{"formula": "Nb₂InScS₈", "sg": "P2", "xc": "HSE06", "remark": "doubtful: the cell and its end members may not have kept one structure", "energy of mixing ΔE_mix (reference states: ScNbS₄ and InNbS₄, both in space group P2/c) [meV atom⁻¹]": 4.161}